Simulation summary

With r²SCAN, we obtain for hexagonal Al3 Ni2 Pd1 Y3 (P-62m) an average Bader volume of Y of 15.6 Å^3, an average Bader volume of Ni of 23.3 Å^3, an average Bader volume of Pd of 30.1 Å^3 and an average Bader volume of Al of 15.0 Å^3.